Simulation summary

Q: What does r2SCAN give for WAs2 [Cmc2_1, #36] (-0.5% uniaxial strain along [001])?
A: The average volume per atom is 17 Å³ per atom.

Task: estimate the HSE03 result for NbCaB4 [P6/mmm, #191].
Answer: computed band-gap energy 0.0 eV

Q: What does rev-vdW-DF2 give for C2N2Te2 [P2_12_12_1, #19]?
A: The D_calc is 3.674 g cm⁻³, the average distance from each atom to its closest neighbor is 1.475 Å, the a-axis length is 5.068 Å, the cell parameter along the b axis is 6.510 Å, the c is 16.84 Å and the mean distance between the Te site and its first-shell neighbors is 2.082 Å.

Q: What does PBEsol give for CrBaPO6 [P312, #149]?
A: The average volume per atom is 13 Å³ per atom.

Task: estimate the MS-B86bl result for Ru7Rh2Ni [P3m1] (-3% biaxial strain in the (0001) plane).
Answer: computed band-gap energy 0.0 eV

Q: What does HSE06 give for BaZn2 [Imma]?
A: The bulk modulus B is 27 GPa.

Task: estimate the LDA result for Co2Ni3Mo [P-6m2, #187].
Answer: net magnetization 0.8 μ_B/atom

Task: estimate the r2SCAN result for Ga3In2As4Sb [I-4m2, #119] (+2% uniaxial strain along [100]).
Answer: strain-induced change in total energy 2.881 meV per atom and uniaxial stress σ (positive in tension) 1.776 GPa